r²SCAN predicts that ordered HfTa0.5Nb0.5Ge (space group Immm, No. 71) has a first-shell Ta bond distance (max.) of 2.773 Å. r²SCAN gives TaAu (space group Cmme, No. 67) a first-shell Ta bond distance (max.) of 3.072 Å. r²SCAN gives ordered SrTa0.5Nb0.5F7 (space group Pm, No. 6) ((001) in-plane biaxial strain of +1.5%) a first-shell Ta bond distance (max.) of 2.014 Å and a (001) out-of-plane strain of -1.114 %. r²SCAN predicts that ordered Zr0.5Ti0.5Ta2Mo3 (space group C2/m, No. 12) (at p = 7.5 GPa) has a first-shell Ta bond distance (max.) of 2.774 Å and a volume change of -3.300 %. r²SCAN predicts that β-TaNO (space group P21/c) (+2% biaxial strain in the (001) plane) has a first-shell Ta bond distance (max.) of 2.204 Å and a (001) out-of-plane strain of -1.407 %. r²SCAN gives TaPd5 (space group Cmmm, No. 65) ((010) in-plane biaxial strain of +0.8%) a first-shell Ta bond distance (max.) of 2.820 Å and a (010) out-of-plane strain of -0.938 %. r²SCAN gives TaAu5 (space group C2/m, No. 12) ((001) in-plane biaxial strain of -1.5%) a first-shell Ta bond distance (max.) of 3.175 Å and a (001) out-of-plane strain of 2.612 %. r²SCAN predicts that ordered Ta0.5Nb0.5WMo4 (space group P-1, No. 2) has a first-shell Ta bond distance (max.) of 2.777 Å. r²SCAN gives M'-LuTaO4 (space group P2/c, No. 13) ((100) in-plane biaxial strain of +1.2%) a first-shell Ta bond distance (max.) of 2.191 Å and a (100) out-of-plane strain of -0.717 %. r²SCAN gives Ta2ZnAl (space group Amm2, No. 38) ((001) in-plane biaxial strain of +3%) a first-shell Ta bond distance (max.) of 3.095 Å and a (001) out-of-plane strain of -2.221 %. r²SCAN gives TaRh2 (space group Cmmm, No. 65) ((001) in-plane biaxial strain of +0.8%) a first-shell Ta bond distance (max.) of 3.048 Å and a (001) out-of-plane strain of -0.804 %. GGA-PBEsol gives Ta2O5 (space group Cmmm, No. 65) ((001) in-plane biaxial strain of -1%) a first-shell Ta bond distance (max.) of 2.173 Å and a (001) out-of-plane strain of 0.110 %. r²SCAN predicts that TaW3 (space group Immm, No. 71) ((001) in-plane biaxial strain of -1%) has a first-shell Ta bond distance (max.) of 2.802 Å and a (001) out-of-plane strain of 0.885 %. r²SCAN predicts that Ta5Pt (space group C2/m) (+0.75% biaxial strain in the (100) plane) has a first-shell Ta bond distance (max.) of 3.397 Å and a (100) out-of-plane strain of -0.838 %. r²SCAN gives Ta2NbWRu2 (space group Cmmm, No. 65) (at p = 20 GPa) a first-shell Ta bond distance (max.) of 2.685 Å and a volume change of -6.462 %. HSE gives FeTaO4 (space group I-4m2) (-2.4% biaxial strain in the (001) plane) a first-shell Ta bond distance (max.) of 2.009 Å and a (001) out-of-plane strain of 3.640 %. r²SCAN predicts that LaYTa2O8 (space group P2, No. 3) ((001) in-plane biaxial strain of +1.2%) has a first-shell Ta bond distance (max.) of 2.222 Å and a (001) out-of-plane strain of -0.872 %. r²SCAN gives V2TaSn (space group Cmcm) (-2.25% biaxial strain in the (001) plane) a first-shell Ta bond distance (max.) of 3.339 Å and a (001) out-of-plane strain of 1.744 %. r²SCAN gives InTaO4 (space group Cmmm, No. 65) (+2% uniaxial strain parallel to [100]) a first-shell Ta bond distance (max.) of 2.017 Å and a mean lateral strain ε_lat of -0.319 %. GGA-PBEsol predicts that Zr6Ta3Ir2Rh (space group Cmmm, No. 65) has a first-shell Ta bond distance (max.) of 3.410 Å. r2SCAN+D3(BJ) predicts that TaPtSe3Te (space group Cm) (-3.6% biaxial strain in the (100) plane) has a first-shell Ta bond distance (max.) of 2.942 Å and a (100) out-of-plane strain of 3.902 %. r²SCAN predicts that weberite-type La3TaO7 (space group Cmcm) (+0.5% uniaxial strain along [100]) has a first-shell Ta bond distance (max.) of 1.999 Å and a mean lateral strain ε_lat of -0.197 %. r²SCAN predicts that TaNb2Cr2Mo (space group Cmmm, No. 65) ((010) in-plane biaxial strain of -2.4%) has a first-shell Ta bond distance (max.) of 3.094 Å and a (010) out-of-plane strain of 2.409 %. r²SCAN predicts that Ta6O (space group C2/m, No. 12) ((001) in-plane biaxial strain of +1.2%) has a first-shell Ta bond distance (max.) of 2.273 Å and a (001) out-of-plane strain of -1.194 %. r²SCAN predicts that TiHfTaGe6 (space group P2) (at 4.5 GPa) has a first-shell Ta bond distance (max.) of 2.859 Å and a volume change of -3.004 %.